Computed values

Zr$_{2}$Ni$_{2}$P$_{3}$ (P$\bar{1}$), Pt replacing Ni (PtNi) (site 1 of 2), 1 out of 8
functional: r²SCAN+rVV10
substitutional energy: 0.5 eV

Zr$_{4}$FeNi (I422), Co replacing Ni (CoNi), 1 out of 4
functional: r²SCAN+rVV10
substitutional energy: 0.3 eV

Ti$_{3}$IrPdIn$_{3}$ (P$\bar{6}$), Zr replacing Ti (ZrTi), 1 out of 9
functional: r2SCAN meta-GGA
substitutional energy: -0.3 eV

Ni3Al8 (C2/m), Cu substituting for Ni (next to 12 Al), 1 in 9
functional: PET-OMat-S (machine-learned potential)
substitutional energy: 0.9 eV